Simulation summary

formula & system & method & mean nearest-neighbor separation [angstrom] & shortest O–neighbor distance in the first coordination shell [angstrom] & longest O–neighbour distance in the first coordination sphere [angstrom] \\
\hline
magnesium oxide & +4.5% shear, axes [001] and [110] & PBEsol & 2.108 & 2.108 & 2.109 \\